DFT (LDA) run on VPt2S6 (C2/m, monoclinic) (remark: doubtful: it includes the strain energy of another functional's geometry) finished: E_form = -0.71 eV per atom
vdW-DF run on PtLa4Se3 (Cmmm, orthorhombic) (remark: doubtful: it includes the strain energy of another functional's geometry) finished: E_form = -1.80 eV per atom
r2SCAN+rVV10 run on Ta3Ca4NaO12 (Im-3m, cubic) finished: conduction-band effective mass = 0.71 m_e
MACE-MPA-0 (machine-learned potential) run on PtPd3CoRu5 (Pmm2, orthorhombic) finished: E_form = 0.22 eV per atom
DFT-r2SCAN run on RbTe (P-62m, hexagonal), pressure: 0.5 GPa finished: cell volume per atom = 46.8 Å^3/atom
vdW-DF-C09 run on AlNiMoTa (F-43m, cubic) finished: E_form = -0.15 eV per atom
DFT-r2SCAN run on TiMoAs2 (Pmc21) finished: lattice constant a = 3.426 Å, unit cell dimension b = 6.404 Å, c-axis lattice parameter = 6.101 Å, mass density = 7.285 g/cc, average nearest-neighbor distance = 2.510 Å, shortest Ti–neighbor distance in the first coordination shell = 2.500 Å
DFT-r2SCAN run on simple cubic Sb finished: calculated band gap = 0.00 eV; vs expt.: Sb (amorphous): band gap = 0.1 eV
DFT-r2SCAN run on TaBiPb2O6 (P4/mmm, tetragonal), pressure: 8 GPa finished: cell volume per atom = 14.4 Å^3/atom
PBEsol+SOC run on Cu7Co2 (P-31m, trigonal) finished: calculated band gap = 0.00 eV
r2SCAN+rVV10 run on PtSe2O6F2 (P-3, trigonal) finished: electronic DOS in a window of about ±0.4 eV centered on the Fermi energy = 0.359 states/eV per atom
optB86b-vdW run on pyrite-type PbO2 (Pa-3, cubic) (remark: doubtful: it includes the strain energy of another functional's geometry) finished: E_form = -0.99 eV per atom; vs expt.: PbO2 (P42/mnm): formation enthalpy = -0.95576 eV/atom (298 K)
SCAN+rVV10 run on C5N4 (R3c, rhombohedral) finished: calculated smallest valence-to-conduction band gap at the same k-point = 6.460 eV
rev-vdW-DF2 run on C4H5BrAtN3 (P-1, triclinic) (remark: doubtful) finished: conduction-band effective mass = 5.52 m_e
DFT-r2SCAN run on Zn6MgS7 (R3m, rhombohedral) finished: mass density = 3.810 g/cc, average nearest-neighbor distance = 2.338 Å, lattice constant a = 3.834 Å, c-axis lattice parameter = 65.85 Å, average of the 4 shortest interatomic distances from the Mg site = 2.404 Å
DFT-r2SCAN run on NiSe2 (C2/m, monoclinic), (001) plane strained biaxially by +3.6% finished: lattice constant a = 18.95 Å, unit cell dimension b = 3.710 Å, c-axis lattice parameter = 4.755 Å, mass density = 6.456 g/cc, average nearest-neighbor distance = 2.428 Å, shortest Ni–neighbor distance in the first coordination shell = 2.416 Å; vs expt.: unstrained NiSe2 (pyrite, Pa-3): density = 6.72 g/cm³ (powder, 298 K, pycnometry)
DFT (LDA) run on CsCl-type SrTe (Pm-3m, cubic), pressure: 3 GPa finished: median ħω of optical transitions = 4.105 eV
DFT-r2SCAN run on PdOsSc2 (P4/mmm, tetragonal) finished: mass density = 9.402 g/cc, average nearest-neighbor distance = 2.787 Å, lattice constant a = 3.260 Å, c-axis lattice parameter = 6.426 Å, average of the 14 shortest interatomic distances from the Pd site = 3.022 Å
PBEsol+DMFT run on Cd3V (Pm-3m, cubic), -1.5% strain applied along the [110] axis (remark: not the ground state) finished: maximum long-time d-shell magnetic moment in the paramagnetic phase = 3.851 μB, largest instantaneous d-electron local moment = 3.997 μB
DFT-HSE06 run on NiPd2RuSi4 (Pm, monoclinic), -1% strain applied along the [010] axis finished: calculated band gap = 0.00 eV
DFT-HSE06 run on InV2O6 (C2/m, monoclinic) finished: net magnetic moment μ = 0.11 μB/atom
DFT-r2SCAN run on BiIn2Cu3 (Amm2, orthorhombic) finished: mass density = 8.860 g/cc, average nearest-neighbor distance = 2.643 Å, lattice constant a = 4.238 Å, unit cell dimension b = 4.238 Å, c-axis lattice parameter = 13.13 Å, average of the 12 shortest interatomic distances from the Bi site = 3.146 Å
PBEsol+DMFT run on NiW3Al2 (C2, monoclinic), pressure: 8 GPa finished: maximum long-time d-shell magnetic moment in the paramagnetic phase = 0.079 μB, largest instantaneous d-electron local moment = 1.039 μB, quasiparticle mass enhancement 1/Z = 1.104
DFT-HSE06 run on AgRb2AsF6 (Fm-3m, cubic), at the lattice parameters of Rb2AgRuF6 finished: calculated band gap = 3.68 eV
SCAN+rVV10 run on SnAlCo2 (I4/mmm, tetragonal) (remark: doubtful: it includes the strain energy of another functional's geometry) finished: total energy with respect to the P4/mmm configuration with 67% unlike-atom pairs = -13.35 meV atom⁻¹
DFT-HSE06 run on CaCuO2 (P21/m), at 6 GPa finished: cell volume per atom = 11.8 Å^3/atom
DFT-PBEsol run on ilmenite-type SnCaO3, (0001) plane strained biaxially by -1.5% finished: conduction-band effective mass = 0.38 m_e
PET-MAD-S 1.6 (machine-learned potential) run on Zn3Hg5Se4Te4 (Cm), P1 order with 58% unlike pairs finished: E_form = -0.39 eV per atom
DFT (LDA) run on Al2Sr3O6 (I4/mmm, tetragonal), (100) plane strained biaxially by +1.2% finished: calculated band gap = 1.88 eV; vs expt.: unstrained Al2Sr3O6 (Pa-3): band gap = 6.3 eV
DFT-PBEsol run on Pt3Nb3Ge2Si (P-62m, hexagonal) finished: mass density = 12.40 g/cc, average nearest-neighbor distance = 2.527 Å, lattice constant a = 6.484 Å, c-axis lattice parameter = 3.816 Å, average of the 12 shortest interatomic distances from the Pt site = 2.789 Å
TPSS run on AlPtMg2 (P63/mmc, hexagonal) finished: electronic DOS in a window of about ±0.2 eV centered on the Fermi energy = 0.284 states/eV per atom
DFT-HSE06 run on Sn3Sb2Se6 (P-31m, trigonal), under +2.25% shear between [11-20] and [0001] finished: calculated band gap = 0.00 eV